Calculated properties

[ωB97M-V/SMD//B3LYP-D4 with 12 explicit outer waters plus a DLPNO-CCSD(T) correction found without them] the aqueous equilibrium [Ga(H2O)6]³⁺ + CH2N5⁻ ⇌ [Ga(CH3N5)(OH)(H2O)4]²⁺ + H2O, ligand, in any protonation state: 5-aminotetrazolate (remark: the same calculation in ωB97M-V/SMD missed its lab check; the method's mean absolute error on like measurements is 2.3 log units): log10 of the binding constant at 25 °C = 3.8